According to PBEsol, rhombohedral InGaO3 (#148) (under 8 GPa) has an average electron effective mass of 0.20 m_e.

At the r2SCAN level, tetragonal In5N2Sb3 (#119) shows a DOS within ~0.2 eV of EF of 0.333 states/eV per atom.

Experiment gives unstrained La2Si2O7 (phase not stated) a refractive index of 1.762 (at 589 nm, greatest principal value). According to r2SCAN, monoclinic lanthanum disilicate (La2Si2O7) (#11) ((001) plane strained biaxially by +1.5%, remaining dimensions unchanged) has a minimum optical phonon frequency ω_min at the Γ point (imaginary modes negative) of 59.00 cm⁻¹, a direction-averaged optical dielectric constant of 3.118 and a mean long-wavelength refractive index of 1.766.

Measurements on Bi2Te3 (R-3m) find an electron mass of 0.58 m_e (tetradymite, density-of-states). According to revPBE+D3(BJ), rhombohedral bismuth(III) telluride (Bi2Te3) (#166) (remark: doubtful: the gap is so narrow that the bands may be inverted) has an average electron effective mass of 0.08 m_e.

At the PBE+D3(BJ) level, monoclinic BiSbS3 (#8) shows a theoretical density of 5.856 g/cc, a nearest-neighbor distance averaged over all atoms of 2.570 Å, a lattice parameter along the a axis of 14.24 Å, a unit-cell edge length b of 3.848 Å, a lattice parameter c of 8.860 Å and a β angle of the conventional unit cell of 94.12 deg.

At the r2SCAN level, orthorhombic ordered In0.25Ga0.75As (#38) ((001) plane strained biaxially by +4.5%, remaining dimensions unchanged) shows a nearest-neighbor distance averaged over all atoms of 2.548 Å, a distance from arsenic to the closest atom in its first coordination shell of 2.511 Å and a longest As–neighbour distance in the first coordination sphere of 2.672 Å.

According to optB88-vdW, rhombohedral ordered PTe0.5Se0.5 (#166) has a K0 of 69 GPa.

According to PBE, a sheet of Mo2S3Se (-0.75% uniaxial strain along a shortest lattice vector) (remark: doubtful) has a directionally averaged hole effective mass (harmonic mean) of 0.605 m_e.